## reaction HI* → H* + I* on Si-terminated NbSi2(10-12) precovered with 5.2 I per nm², periodic surface cell of 1.53 square nanometres
rev-vdW-DF2 results
remark: the surface itself rearranges; the saddle is mainly another motion than the bond's breaking
length of the breaking I-H bond in the transition state: 1.70 angstrom
magnitude of the imaginary vibrational wavenumber at the saddle point, slab kept rigid: 43 1/cm
net Bader charge of the adsorbate at the transition state: -0.02 e
zero-point energy correction to the forward activation energy: -0.02 eV